Crystal, System, Method, Remark, Result
gas-phase protolysis Pt(CH3O)(CH3)2Cp + CH3OH → Pt(CH3O)2(CH3)Cp + CH4, -, transition-state theory with Eckart tunneling on ωB97M-V//ωB97X-D3(BJ), "this method missed its lab check on rates; part of the path wasn't followed, so the barrier may be higher", log₁₀ of the second-order rate constant (cm³ molecule⁻¹ s⁻¹) in the infinite-pressure limit at 100 °C -37.4; log₁₀ of the second-order rate constant (cm³ molecule⁻¹ s⁻¹) in the infinite-pressure limit at 200 °C -32.6; log₁₀ of the second-order rate constant (cm³ molecule⁻¹ s⁻¹) in the infinite-pressure limit at 300 °C -29.5; log₁₀ of the second-order rate constant (cm³ molecule⁻¹ s⁻¹) in the infinite-pressure limit at 400 °C -27.2
bare TiO₂(110) in the rutile structure, "ordered monolayer of the phosphonic acid C11H23O3P (R-PO(OH)2 → RPO3H* + H*, R = undec-10-enyl, H* on a surface anion), 5.23 molecules per nm², 2 per cell", rev-vdW-DF2, "not checked against measurements; sensitive to the slab's thickness; not every molecule is bonded to the surface; protons moved, so the layer isn't quite the equation's product", grafting energy per molecule from the vapour onto the ungrafted surface (favourable when negative) -2.65 eV; area-normalised energy of reaction between the uncoated substrate and the vapour (negative when exothermic) -13.8 eV/nm²
amorphous In-Ga-Zn oxide (In:Ga:Zn = 5:1:3), "H atom (of a hydroxyl; nearest O at 1.008 and 1.62 Å; its O has In at 2.11 Å (which has 6 O), Zn at 2.13 Å (5 O)) at interstitial H (charge +1; as a hydroxyl; nearest metals In at 2.5 Å, In at 2.6 Å, Zn at 2.6 Å, In at 2.7 Å and Zn at 2.7 Å)", LAK on r2SCAN geometries, "such values missed their lab check, which had only other elements; a learned potential made the glass", ²H quadrupole coupling constant C_Q 0.170 MHz; asymmetry parameter of the nuclear quadrupole interaction 0.01
bond scission of adsorbed Ni(CH₂CHCH₂) that gives Ni(CH₂CHCH)* and H* on nickel (111), -, RPBE//rev-vdW-DF2, -, activation energy from the adsorbed reactant 1.08 eV